Simulation summary

Task: estimate the DFT (PBEsol) result for CaWSe$_4$ [I4$_1$/a, no. 88].
Answer: elastic tensor component C$_{13}$ 29.14 GPa, elastic tensor component C$_{33}$ 39.71 GPa, elastic tensor component C$_{44}$ 7.89 GPa, polycrystalline Poisson's ratio ν (Hill average) 0.378, longitudinal sound velocity v$_l$ (polycrystalline) 2.996 km/s and transverse wave speed c$_T$ in a polycrystalline solid 1.329 km/s

Q: What does DFT (PBEsol) give for PdCuAl$_2$ [P4/mmm, no. 123]?
A: The elastic tensor component C$_{13}$ is 140.1 GPa, the elastic tensor component C$_{33}$ is 188.0 GPa, the elastic tensor component C$_{44}$ is 101.4 GPa, the ħω_p (directional average) is 7.235 eV, the free-carrier plasma energy in the ab plane is 7.298 eV and the Drude plasma energy ħω_p along the c axis is 7.106 eV.